Computed values

With LDA, we obtain for vanadium diselenide (P-3m1) (remark: not the ground state) a volume of 18 Å³ per atom.